Computed values

1. CsRb2IrO4 [I-4m2]: r²SCAN E_form -1.37 eV per atom
2. Au4CuGa [Cmmm]: MS-PBEl E_form -0.13 eV per atom
3. Sn2MoNb5 [P-4m2]: PET-OMat-S (machine-learned potential) E_form -0.16 eV per atom
4. Sc2SiSe [R-3m]: optB86b-vdW (remark: doubtful: it includes the strain energy of another functional's geometry) E_form -1.23 eV per atom